ωB97X-D3(BJ) run on gas-phase reaction HfCl4 + Si(NH2)3 → HfCl3 + SiCl(NH2)3, second reactant: a molecular model of a K centre, which is a threefold Si with an unpaired electron; surface modeled: silicon nitride (remark: the pair has a much lower bound form, so the molecule may stay on the site instead) finished: reaction entropy at 298 K and 1 bar = 1.2 J/(mol K), zero-point contribution to the reaction enthalpy = 4.9 kJ/mol
ωB97X-D3(BJ) run on gas-phase reaction Hf(N(CH3)2)3Cp + Si(NH2)4 → Hf(NHSi(NH2)3)(N(CH3)2)3 + CpH, second reactant: a molecular model of an amino group; surface modeled: silicon nitride (remark: the new group bends back onto the metal, which a surface may not allow) finished: reaction entropy at 298 K and 1 bar = 21.8 J/(mol K), zero-point contribution to the reaction enthalpy = -6.4 kJ/mol
ωB97X-D3(BJ) run on silyl-transfer reaction Al(CH3)2Cl + SiHCl3 → Al(SiCl3)(CH3)Cl + CH4 in the gas phase finished: reaction entropy at 298 K and 1 bar = -17.6 J/(mol K), zero-point contribution to the reaction enthalpy = 3.8 kJ/mol
ωB97X-D3(BJ) run on insertion reaction ScCl3 + SiH2 → Sc(SiH2Cl)Cl2 in the gas phase (remark: the bond is only partly broken in the product) finished: reaction entropy at 298 K and 1 bar = -147.8 J/(mol K), zero-point contribution to the reaction enthalpy = 14.6 kJ/mol
ωB97X-D3(BJ) run on gas-phase reaction MoOCl4 + HOSiH2OSiH2OH → Mo(OSiH2OSiH2OH)(OH)Cl4, second reactant: a molecular model of a pair of neighbouring silanols; surface modeled: silica finished: reaction entropy at 298 K and 1 bar = -204.7 J/(mol K), zero-point contribution to the reaction enthalpy = 5.4 kJ/mol
ωB97X-D3(BJ) run on gas-phase reaction TaI5 + CH3OH → Ta(CH3O)I4 + HI finished: reaction entropy at 298 K and 1 bar = 0.1 J/(mol K), zero-point contribution to the reaction enthalpy = -11.1 kJ/mol
ωB97X-D3(BJ) run on oxidative addition RuH2(PF3)3(g) + H2(g) → RuH4(PF3)3(g) (remark: a species has a lower, rearranged form) finished: reaction entropy at 298 K and 1 bar = -120.6 J/(mol K), zero-point contribution to the reaction enthalpy = 12.5 kJ/mol
ωB97X-D3(BJ) run on the gas-phase reaction HfCpCl3 + SiH3NHSiH3 → Hf(N(SiH3)2)Cl3 + CpH, second reactant: a molecular model of an imide bridge; surface modeled: silicon nitride finished: reaction entropy at 298 K and 1 bar = -11.2 J/(mol K), zero-point contribution to the reaction enthalpy = -2.9 kJ/mol
ωB97X-D3(BJ) run on ligand-exchange pathway from ZrCl4 + AlH(CH3)2 to ZrHCl3 + Al(CH3)2Cl in the gas phase finished: reaction entropy at 298 K and 1 bar = 13.9 J/(mol K), zero-point contribution to the reaction enthalpy = 0.7 kJ/mol
ωB97X-D3(BJ) run on the gas-phase insertion TiCpCl3 + SiCl2 → Ti(SiCl3)CpCl2 finished: reaction entropy at 298 K and 1 bar = -196.6 J/(mol K), zero-point contribution to the reaction enthalpy = 6.1 kJ/mol
ωB97X-D3(BJ) run on gas-phase abstraction Ru(cymene)(chd) + H → Ru(cyclo[CH2CHCHCHCHCH])(cymene) + H2, chd: 1,3-cyclohexadiene, cymene: p-cymene finished: reaction entropy at 298 K and 1 bar = 32.0 J/(mol K), zero-point contribution to the reaction enthalpy = -10.1 kJ/mol
ωB97X-D3(BJ) run on the gas-phase ligand exchange Ir(MeCp)(chd) + AlCl3 → Ir(chd)Cl + Al(MeCp)Cl2, chd: 1,3-cyclohexadiene finished: reaction entropy at 298 K and 1 bar = 31.8 J/(mol K), zero-point contribution to the reaction enthalpy = -0.6 kJ/mol
ωB97X-D3(BJ) run on gas-phase reaction NH3 + cyclo[NHSiH2NHSiH2] → NH2SiH2NHSiH2NH2, second reactant: a molecular model of a silazane ring of two Si; surface modeled: silicon nitride (remark: a structure keeps a stray imaginary mode) finished: reaction entropy at 298 K and 1 bar = -111.2 J/(mol K), zero-point contribution to the reaction enthalpy = 6.9 kJ/mol
ωB97X-D3(BJ) run on the gas-phase reaction CH3CH2SH + Si(NH2)(OSiH3)3 → NH3 + Si(OSiH3)3(SCH2CH3), second reactant: a molecular model of an amino group on oxide; surface modeled: silicon oxynitride finished: reaction entropy at 298 K and 1 bar = -45.0 J/(mol K), zero-point contribution to the reaction enthalpy = 4.8 kJ/mol
ωB97X-D3(BJ) run on the gas-phase insertion GaF3 + SiF2 → Ga(SiF3)F2 finished: reaction entropy at 298 K and 1 bar = -157.3 J/(mol K), zero-point contribution to the reaction enthalpy = 8.9 kJ/mol
ωB97X-D3(BJ) run on the gas-phase reaction HF + Si(NH2)3 → H + SiF(NH2)3, second reactant: a molecular model of a K centre, which is a threefold Si with an unpaired electron; surface modeled: silicon nitride finished: reaction entropy at 298 K and 1 bar = -48.6 J/(mol K), zero-point contribution to the reaction enthalpy = -12.3 kJ/mol
ωB97X-D3(BJ) run on the gas-phase reaction HfCp2Cl2 + Si(O)(OSiH3)2 → Hf(OSiCl(OSiH3)2)Cp2Cl, second reactant: a molecular model of a silanone, which is an Si=O; surface modeled: silica finished: reaction entropy at 298 K and 1 bar = -198.4 J/(mol K), zero-point contribution to the reaction enthalpy = 5.9 kJ/mol
ωB97X-D3(BJ) run on ligand-exchange pathway from MoO2Cl2 + Al(C2H5)3 to MoO2(C2H5)Cl + Al(C2H5)2Cl in the gas phase finished: reaction entropy at 298 K and 1 bar = 12.6 J/(mol K), zero-point contribution to the reaction enthalpy = 1.7 kJ/mol
ωB97X-D3(BJ) run on bimolecular gas-phase addition step SiH4 + RuO4 → RuO2(SiH3O)(OH) finished: reaction entropy at 298 K and 1 bar = -103.1 J/(mol K), zero-point contribution to the reaction enthalpy = 15.9 kJ/mol
ωB97X-D3(BJ) run on insertion reaction GeCl4 + SiF2 → GeCl3SiClF2 in the gas phase finished: reaction entropy at 298 K and 1 bar = -149.2 J/(mol K), zero-point contribution to the reaction enthalpy = 7.5 kJ/mol
ωB97X-D3(BJ) run on ligand-exchange pathway from Si(OCH3)4 + SiH2Cl2 to SiCl(OCH3)3 + SiH2ClOCH3 in the gas phase finished: reaction entropy at 298 K and 1 bar = 12.6 J/(mol K), zero-point contribution to the reaction enthalpy = 0.6 kJ/mol
ωB97X-D3(BJ) run on the gas-phase abstraction RhH(CO)4 + H → Rh(CO)4 + H2 finished: reaction entropy at 298 K and 1 bar = 21.9 J/(mol K), zero-point contribution to the reaction enthalpy = 2.3 kJ/mol
ωB97X-D3(BJ) run on the gas-phase reaction Si(CH3)2(N(CH3)2)2 + Si(O)(OSiH3)3 → Si(CH3)2(N(CH3)2)(N(CH2)(CH3)) + Si(OH)(OSiH3)3, second reactant: a molecular model of a non-bridging oxygen, which is an Si-O radical; surface modeled: silica finished: reaction entropy at 298 K and 1 bar = 3.4 J/(mol K), zero-point contribution to the reaction enthalpy = -5.1 kJ/mol
ωB97X-D3(BJ) run on the gas-phase reaction HfCl4 + Si(OCH3)(OSiH3)3 → Hf(CH3O)Cl3 + SiCl(OSiH3)3, second reactant: a molecular model of a methoxy group; surface modeled: silica finished: reaction entropy at 298 K and 1 bar = 21.0 J/(mol K), zero-point contribution to the reaction enthalpy = -1.8 kJ/mol